formula	space group	method	remark	hole eff. mass (directional harmonic avg.) [mₑ]
Rb2NaAuO	P4/mmm	WC	doubtful	1.438